Computed values

With HSE06, we obtain for WMoN4 in P-6m2 a valence band complexity factor N_v*K* from HSE06 of 1.0, a hole mass m_h along the lowest-mass direction with the HSE06 hybrid functional of 0.35 m0, a m_h* in the heaviest direction (HSE06) of 0.56 m0, a HSE06 minimum direct VB1–VB2 splitting near the VBM of 0.20 eV, an assured valence-band Fermi surface complexity factor N_v*K* from HSE06 of 1.0 and an assured hole density-of-states effective mass (HSE06) of 0.40 m0.
With HSE06, we obtain for CuAu-I ordered InGaAs2 in P-4m2 a valence band complexity factor N_v*K* from HSE06 of 0.8, a hole mass m_h along the lowest-mass direction with the HSE06 hybrid functional of 0.27 m0, a m_h* in the heaviest direction (HSE06) of 0.50 m0, a HSE06 minimum direct VB1–VB2 splitting near the VBM of 0.10 eV, an assured valence-band Fermi surface complexity factor N_v*K* from HSE06 of 0.8 and an assured hole density-of-states effective mass (HSE06) of 0.27 m0.